When an electron trapped by its own lattice distortion in K2HfH6 (space group P-62m, no. 189) is calculated with r2SCAN meta-GGA, the trapping energy is 0.20 eV, the Ec − Et is 0.59 eV and the distortion energy E_dist is 0.39 eV.
When a self-trapped hole (STH) in ZnC6H2O4N2·2H2O (space group P-1, no. 2) is calculated with r²SCAN+rVV10, the trapping energy is 0.34 eV, the level energy relative to the VBM (E − E_VBM) is 1.14 eV, the distortion energy E_dist is 0.80 eV and the barrier height for site-to-site hopping is 0.08 eV.
We ran r2SCAN meta-GGA on an electron trapped by its own lattice distortion in ordered CuAlTe0.5S1.5 (space group C2, no. 5) (remark: no self-trapped carrier was found) and found that its trapping energy is 0.00 eV.
When an electron trapped by its own lattice distortion in InSbS3 (space group Pnma, no. 62) is calculated with r²SCAN+rVV10 (remark: no self-trapped carrier was found), the trapping energy is 0.00 eV.